rev-vdW-DF2 gives the elementary step Si3H8(ads) → SiH3SiH2(ads) + SiH3(ads) on MnP-structured RhSi(011) (cell axes b < a < c) terminated by Si, at Si precoverage of 12.6 nm⁻² (supercell area of 1.58 nm²) (remark: the search may have missed a lower arrangement of the layer) a TS bond distance of the cleaving Si–Si bond of 2.59 Å, a TS imaginary mode frequency with a frozen slab (absolute value) of 254 cm⁻¹, a net Bader charge of the adsorbate at the transition state of 0.01 e and a ΔE_ZPE‡ for the forward reaction of -0.07 eV.